Computed values

rVV10 run on monoclinic H2MgO2 (C2/m, monoclinic), lattice fixed to that of H2MnO2 finished: highest zone-center phonon frequency of the computed cell = 3648 cm^-1
r²SCAN run on rhombohedral Na2Cl3 (R-3c, rhombohedral) finished: formation enthalpy = -1.4 eV/atom